DFT results

AlN, (B_Al + v_N) complex, charge state -1, C1 symmetry
functional: HSE06 at r2SCAN's lattice
average distance between the defect B atom and 2 neighboring N atoms: 1.535 Å